r²SCAN+rVV10 predicts that K5InSe4 [#14] has a calculated density of 3.12 g/cm3, a decomposition energy ΔEd (compound minus competing phases) of 28 meV/atom and a cohesive energy of 3.06 eV atom⁻¹. DFT-r2SCAN predicts that alpha-LiAlO2 has a calculated density of 3.42 g/cm3, a decomposition energy ΔEd (compound minus competing phases) of -82 meV/atom and a cohesive energy of 5.68 eV atom⁻¹. When it is measured, the density is 3.41 g/cm³ (α). r²SCAN+rVV10 gives Be3PdTe4 [#131] a calculated density of 5.72 g/cm3, a decomposition energy ΔEd (compound minus competing phases) of 48 meV/atom and a cohesive energy of 3.66 eV atom⁻¹. DFT-r2SCAN gives InPb2Bi [#139] a calculated density of 10.01 g/cm3, a decomposition energy ΔEd (compound minus competing phases) of 80 meV/atom, a cohesive energy of 2.54 eV atom⁻¹ and an electronic density of states at the Fermi level N(EF) of 0.41 per eV per atom. r²SCAN+rVV10 gives ordered Sb2Se2.5S0.5 [#166] a calculated density of 5.69 g/cm3, a decomposition energy ΔEd (compound minus competing phases) of 21 meV/atom and a cohesive energy of 3.05 eV atom⁻¹. optB86b-vdW predicts that Ta2BS2 [P63/mmc] has a calculated density of 8.73 g/cm3, a decomposition energy ΔEd (compound minus competing phases) of 313 meV/atom and an electronic density of states at the Fermi level N(EF) of 0.38 per eV per atom. rev-vdW-DF2 gives pyrite CuTe2 a calculated density of 7.32 g/cm3 and an electronic density of states at the Fermi level N(EF) of 0.576 per eV per atom. r²SCAN+U predicts that Rh11VO18 [#147] has a calculated density of 7.72 g/cm3 and a decomposition energy ΔEd (compound minus competing phases) of 19 meV/atom. r²SCAN+rVV10 predicts that GeVO4F [#11] has a calculated density of 4.01 g/cm3, a decomposition energy ΔEd (compound minus competing phases) of 70 meV/atom and a cohesive energy of 5.31 eV atom⁻¹. DFT-r2SCAN predicts that Pa2AlGe5 [#123] has a calculated density of 9.17 g/cm3, a decomposition energy ΔEd (compound minus competing phases) of 1 meV/atom, a cohesive energy of 4.87 eV atom⁻¹ and an electronic density of states at the Fermi level N(EF) of 0.72 per eV per atom. r²SCAN+rVV10 predicts that Rb5SnP3 [#14] has a calculated density of 3.58 g/cm3, a decomposition energy ΔEd (compound minus competing phases) of 2 meV/atom and a cohesive energy of 2.51 eV atom⁻¹. DFT-r2SCAN predicts that GdBiCr2O6 [#26] has a calculated density of 8.25 g/cm3, a decomposition energy ΔEd (compound minus competing phases) of 12 meV/atom and a cohesive energy of 5.53 eV atom⁻¹. DFT-r2SCAN predicts that KTl6In7S14 [#148] has a calculated density of 6.17 g/cm3, a decomposition energy ΔEd (compound minus competing phases) of 5 meV/atom and a cohesive energy of 3.32 eV atom⁻¹. DFT-r2SCAN predicts that Hf4C3Br2 [#164] has a calculated density of 10.07 g/cm3, a decomposition energy ΔEd (compound minus competing phases) of 12 meV/atom, a cohesive energy of 6.89 eV atom⁻¹ and an electronic density of states at the Fermi level N(EF) of 0.15 per eV per atom. DFT-r2SCAN gives Sc3Zr2N5 [#139] a calculated density of 5.53 g/cm3, a decomposition energy ΔEd (compound minus competing phases) of 1 meV/atom, a cohesive energy of 6.86 eV atom⁻¹ and an electronic density of states at the Fermi level N(EF) of 0.19 per eV per atom. r²SCAN+rVV10 predicts that Tl2HgS4 [#111] has a calculated density of 6.65 g/cm3, a decomposition energy ΔEd (compound minus competing phases) of 78 meV/atom and a cohesive energy of 2.72 eV atom⁻¹. DFT-r2SCAN gives MgOsB2 [#62] a calculated density of 8.95 g/cm3, a decomposition energy ΔEd (compound minus competing phases) of 42 meV/atom, a cohesive energy of 5.74 eV atom⁻¹ and an electronic density of states at the Fermi level N(EF) of 0.18 per eV per atom. r²SCAN+rVV10 gives ordered Ga0.5Al0.5SiAs [#186] a calculated density of 3.84 g/cm3, a decomposition energy ΔEd (compound minus competing phases) of 68 meV/atom and a cohesive energy of 4.04 eV atom⁻¹. DFT-r2SCAN gives Sr2NiIr2 [#71] a calculated density of 9.42 g/cm3, a decomposition energy ΔEd (compound minus competing phases) of 30 meV/atom, a cohesive energy of 4.74 eV atom⁻¹ and an electronic density of states at the Fermi level N(EF) of 0.43 per eV per atom. r²SCAN+rVV10 predicts that Sr7LaSi16 [#191] has a calculated density of 3.73 g/cm3, a decomposition energy ΔEd (compound minus competing phases) of 62 meV/atom, a cohesive energy of 4.38 eV atom⁻¹ and an electronic density of states at the Fermi level N(EF) of 0.58 per eV per atom. DFT-r2SCAN predicts that PbSi [#216] has a calculated density of 6.53 g/cm3, a decomposition energy ΔEd (compound minus competing phases) of 411 meV/atom, a cohesive energy of 3.33 eV atom⁻¹ and an electronic density of states at the Fermi level N(EF) of 0.055 per eV per atom. r²SCAN+U predicts that ZnPt3O7 [#10] has a calculated density of 10.03 g/cm3 and a decomposition energy ΔEd (compound minus competing phases) of 32 meV/atom. DFT-r2SCAN predicts that BeInAlS4 [#82] has a calculated density of 3.16 g/cm3, a decomposition energy ΔEd (compound minus competing phases) of 9 meV/atom and a cohesive energy of 4.15 eV atom⁻¹. DFT-r2SCAN predicts that Sr3BiF4 [#123] has a calculated density of 5.43 g/cm3, a decomposition energy ΔEd (compound minus competing phases) of -1 meV/atom, a cohesive energy of 4.83 eV atom⁻¹ and an electronic density of states at the Fermi level N(EF) of 0.09 per eV per atom. r²SCAN+rVV10 predicts that NaSn2As2 [#166] has a calculated density of 5.35 g/cm3, a decomposition energy ΔEd (compound minus competing phases) of -24 meV/atom, a cohesive energy of 3.16 eV atom⁻¹ and an electronic density of states at the Fermi level N(EF) of 0.30 per eV per atom. DFT-r2SCAN gives Co2TeO6 [#136] a calculated density of 6.60 g/cm3, a decomposition energy ΔEd (compound minus competing phases) of -41 meV/atom and a cohesive energy of 4.39 eV atom⁻¹. DFT-r2SCAN gives Os2Al3 [I4/mmm] a calculated density of 11.21 g/cm3, a decomposition energy ΔEd (compound minus competing phases) of 12 meV/atom, a cohesive energy of 5.96 eV atom⁻¹ and an electronic density of states at the Fermi level N(EF) of 0.29 per eV per atom. r²SCAN+D4 gives ThPo5 [Cmcm] a calculated density of 8.40 g/cm3, a decomposition energy ΔEd (compound minus competing phases) of 40 meV/atom and an electronic density of states at the Fermi level N(EF) of 0.04 per eV per atom. r²SCAN+rVV10 gives Mg3VS4 [#166] a calculated density of 3.07 g/cm3, a decomposition energy ΔEd (compound minus competing phases) of 34 meV/atom and a cohesive energy of 4.41 eV atom⁻¹. DFT-r2SCAN predicts that HfTa2N2 [#166] has a calculated density of 14.64 g/cm3, a decomposition energy ΔEd (compound minus competing phases) of 333 meV/atom, a cohesive energy of 7.43 eV atom⁻¹ and an electronic density of states at the Fermi level N(EF) of 0.37 per eV per atom. DFT-PBEsol gives WRe3C2 [#194] a calculated density of 18.31 g/cm3, a decomposition energy ΔEd (compound minus competing phases) of 38 meV/atom and an electronic density of states at the Fermi level N(EF) of 0.33 per eV per atom. DFT-r2SCAN gives Zr3C2Br2 [#164] a calculated density of 5.88 g/cm3, a decomposition energy ΔEd (compound minus competing phases) of 8 meV/atom, a cohesive energy of 6.30 eV atom⁻¹ and an electronic density of states at the Fermi level N(EF) of 0.19 per eV per atom.